| Crystal | Space group | Case | Method | Remark | Result |
|---|---|---|---|---|---|
| CoPt<sub>2</sub>Ni | - | slab model of the (100) surface, film thickness ca. 9 Å, Miller indices {110} referred to the underlying tetragonal lattice | PBEsol+DMFT | - | largest lasting moment of a d shell in the paramagnet 1.792 μB; largest instantaneous moment of a d shell 1.982 μB |
| RhCoP | P4/nmm | - | PBEsol+DMFT | - | largest lasting moment of a d shell in the paramagnet 0.178 μB; largest instantaneous moment of a d shell 1.377 μB; mass enhancement of the quasiparticles 1.306 |
| RbMgCrF<sub>6</sub> | P312 | (11-20) surface plane, slab thickness = 7.8 Å | PBEsol+DMFT | - | largest lasting moment of a d shell in the paramagnet 2.929 μB; largest instantaneous moment of a d shell 3.012 μB |
| WMoGeSi3 | P4/mmm | neutral Si vacancy (next to 1 Mo, 5 Si and 4 W), 48-atom cell | PBEsol+DMFT | - | largest lasting moment of a d shell in the paramagnet 0.102 μB; largest instantaneous moment of a d shell 1.700 μB |
| RhGa | P2<sub>1</sub>3 | - | PBEsol+DMFT | - | largest lasting moment of a d shell in the paramagnet 0.054 μB; largest instantaneous moment of a d shell 1.179 μB; mass enhancement of the quasiparticles 1.105 |
| BaCuCrTe<sub>3</sub> | P2<sub>1</sub>/m | neutral Te<sub>i</sub>, 24 atoms per supercell | PBEsol+DMFT | - | largest lasting moment of a d shell in the paramagnet 3.454 μB; largest instantaneous moment of a d shell 3.646 μB |
| Mn<sub>3</sub>FeAl<sub>4</sub> | P4/mmm | Zn<sub>Fe</sub>, 1 out of 4 | PBEsol+DMFT | - | largest lasting moment of a d shell in the paramagnet 2.350 μB; largest instantaneous moment of a d shell 2.808 μB |
| TaMnFeSn | F-43m | neutral Fe-on-Sn antisite, 32-atom cell | PBEsol+DMFT | - | largest lasting moment of a d shell in the paramagnet 2.339 μB; largest instantaneous moment of a d shell 2.638 μB |
| Pd<sub>2</sub>Ni | I4/mmm | - | PBEsol+DMFT | - | largest lasting moment of a d shell in the paramagnet 0.739 μB; largest instantaneous moment of a d shell 1.069 μB |
| MgSc<sub>2</sub>Mn | P4/mmm | (110) surface plane, slab thickness = 6.7 Å | PBEsol+DMFT | - | largest lasting moment of a d shell in the paramagnet 2.303 μB; largest instantaneous moment of a d shell 2.845 μB |
| chalcopyrite magnesium silicon phosphide | - | Ni<sub>Mg</sub>, 1 out of 8 | PBEsol+DMFT | - | largest lasting moment of a d shell in the paramagnet 0.143 μB; largest instantaneous moment of a d shell 0.919 μB |
| TiRh2Co | C2/m | - | PBEsol+DMFT | - | largest lasting moment of a d shell in the paramagnet 0.489 μB; largest instantaneous moment of a d shell 1.573 μB; mass enhancement of the quasiparticles 1.478 |
| Sc3Pd2In3 | P-62m | - | PBEsol+DMFT | - | largest lasting moment of a d shell in the paramagnet 0.016 μB; largest instantaneous moment of a d shell 0.750 μB; mass enhancement of the quasiparticles 1.002 |
| Fe<sub>2</sub>Co<sub>3</sub> | R-3m | - | PBEsol+DMFT | not the ground state | largest lasting moment of a d shell in the paramagnet 1.050 μB; largest instantaneous moment of a d shell 2.079 μB; mass enhancement of the quasiparticles 2.135 |
| Nb3Cr | Fm-3m | - | PBEsol+DMFT | - | largest lasting moment of a d shell in the paramagnet 0.583 μB; largest instantaneous moment of a d shell 2.165 μB; mass enhancement of the quasiparticles 1.271 |
| bismuth niobate (BiNbO<sub>4</sub>) | I4<sub>1</sub>/a | neutral V<sub>O</sub>, 24 atoms per supercell | PBEsol+DMFT | - | largest lasting moment of a d shell in the paramagnet 0.000 μB; largest instantaneous moment of a d shell 1.425 μB |
| cadmium silicon phosphide (CdSiP<sub>2</sub>) | I-42d | Cu<sub>Si</sub>, 1 out of 10 | PBEsol+DMFT | - | largest lasting moment of a d shell in the paramagnet 0.011 μB; largest instantaneous moment of a d shell 0.329 μB |
| Cs<sub>2</sub>TlMnCl<sub>6</sub> | Fm-3m | - | PBEsol+DMFT | - | largest lasting moment of a d shell in the paramagnet 4.463 μB; largest instantaneous moment of a d shell 4.532 μB |
| Hf<sub>2</sub>NbVN<sub>4</sub> | Cm | - | PBEsol+DMFT | - | largest lasting moment of a d shell in the paramagnet 0.437 μB; largest instantaneous moment of a d shell 1.770 μB; mass enhancement of the quasiparticles 1.476 |
| Fe5Si3 | P63/mcm | - | PBEsol+DMFT | - | largest lasting moment of a d shell in the paramagnet 0.889 μB; largest instantaneous moment of a d shell 1.911 μB |
| Mo$_2$S$_8$TiW | Pmm2 | Re on the Mo site (site 2 of 2), site fraction 1/4 | PBEsol+DMFT | - | largest lasting moment of a d shell in the paramagnet 0.123 μB; largest instantaneous moment of a d shell 1.742 μB |
| FeNb2TeS5 | Cm | - | PBEsol+DMFT | - | largest lasting moment of a d shell in the paramagnet 2.177 μB; largest instantaneous moment of a d shell 2.449 μB |
| LiFePb2O6 | R3 | - | PBEsol+DMFT | - | largest lasting moment of a d shell in the paramagnet 1.325 μB; largest instantaneous moment of a d shell 1.901 μB |
| MnPt<sub>14</sub>Pd | P4/mmm | neutral Pd<sub>Pt</sub> (site 2 of 5), 32 atoms per supercell | PBEsol+DMFT | - | largest lasting moment of a d shell in the paramagnet 3.992 μB; largest instantaneous moment of a d shell 4.086 μB |